{"compound": "the aqueous cleavage of the Ge-Si bond of Ge(SiH3)(OH)2-SiH3 (a cluster model of SiGe) by HCl", "system": "3 further explicit waters, etchant at 1 mol/L, its parts already together, direct path with no adduct", "method": "ωB97M-V/C-PCM//B3LYP-D4", "remark": "this method missed its lab check", "Gibbs free energy of the reactant complex relative to the separated reactants at 25 °C [kJ/mol]": 1.7, "relative Gibbs free energy of TS1 (Ge-Cl bond making, Ge-Si bond breaking, 25 °C, separated reactants = 0) [kJ/mol]": 147.6, "ΔG of the intermediate vs. separated reactants (bond broken, new group bound to the center, 25 °C) [kJ/mol]": 149.3, "Gibbs free energy of the product complex relative to the separated reactants at 25 °C [kJ/mol]": -34.2}
{"compound": "dissociative electron attachment to gas-phase Si(OSiH₃) giving Si⁻ + SiH₃O", "method": "CCSD(T)//ωB97X-D3(BJ)", "remark": "not checked against measurements", "thermochemical threshold Eth(0 K) [eV]": 3.82}
{"compound": "reaction H₂* + Cl* → HCl* + H* on Al-terminated RuAl(100)", "method": "harmonic transition-state theory on RPBE//rev-vdW-DF2", "remark": "probably too high; only an estimate, as no saddle converged", "log10 of the forward rate constant in s⁻¹ at 200 °C, per site at unit coverages": -4.9, "log10 of the forward rate constant in s⁻¹ at 300 °C, per site at unit coverages": -2.1, "log10 of the forward rate constant in s⁻¹ at 400 °C, per site at unit coverages": -0.2}
{"compound": "alpha-Ga2O3", "space_group": "R-3c", "system": "B on Ga's site", "method": "DD-RSH-CAM", "remark": "the host's gap may be too wide", "transition level ε(+/0) measured from the VBM [eV]": 2.01, "transition level ε(+/0) measured down from the CBM [eV]": 3.89}
{"compound": "one Cu atom on free-standing monolayer 1H-MoTe2 with one Te vacancy in the upper face", "method": "RPBE on r2SCAN+rVV10 geometries", "remark": "not checked against measurements; the highest hop lies on one face, not in the crossing", "crossing barrier from the upper face to the lower face, with the landed adatom as initial state [eV]": 1.97, "permeation barrier through the sheet from the lower side, relative to the adsorption site where the atom lands [eV]": 0.24}
{"compound": "Si(001)/SiO₂/Al₂O₃ stack", "system": "Si atom (bonded to 4 Si at 2.35 to 2.37 Å; 7.2 Å into the Si from the Si/SiO2 interface at the channel's lower face) in a stack", "method": "HSE06 hybrid DFT", "remark": "one small model of the interface", "q_Si (IAO, ground state) [e]": 0.00}
{"compound": "Ru(0001) slab with an ordered (2×2) overlayer of O adatoms in threefold hcp positions (¼ monolayer)", "system": "F atom (bonded to Ru of the surface; one of 2 alike) of reacted F2 (split into 2 × F (on Ru)), coverage 0.99 per nm²", "method": "r2SCAN+rVV10", "remark": "other products may be lower", "interatomic distance of the F-Ru bond (adsorbate to substrate) [Å]": 1.92, "vertical position with respect to the top non-H surface atom prior to adsorption [Å]": 0.7}
{"compound": "Cl solute at the Σ11 (113)/[11̄0] symmetrical tilt grain boundary of bcc Mo", "system": "one solute atom per 0.99 nm²", "method": "RPBE", "remark": "only its sign in r2SCAN was checked against measurements", "change in ideal work of separation per segregant atom, Rice-Wang thermodynamic model, segregant at its most favourable site on either fracture surface (negative if embrittling) [eV]": -4.14}